Calculated properties

*CH2CH → *CH2C + *H over Rh(100)
functional: rev-vdW-DF2
d(C–H) at the transition state for the bond being cleaved: 1.46 angstrom
rigid-slab imaginary frequency at the first-order saddle point, given as a positive number: 627 cm-1
net charge on the adsorbate at the saddle point (Bader partitioning): -0.35 e
E_ZPE(TS) − E_ZPE(IS): -0.09 eV